Calculated properties

At the r2SCAN level, Ba4CaSn3 [I4/mcm] shows a calculated minimum vertical gap between the valence and conduction bands of 0.19 eV.